Computed values

| formula | space group | method | result |
|---|---|---|---|
| Rb2CuBr4 | P4/mmm, tetragonal | r²SCAN+U+rVV10 | formation energy per atom -1.3 eV per atom |
| V2MoRh | P4/mmm, tetragonal | r2SCAN meta-GGA | mean Bader atomic volume of vanadium 10.1 Å3; mean Bader atomic volume of molybdenum 17.0 Å3; mean Bader atomic volume of rhodium 18.5 Å3 |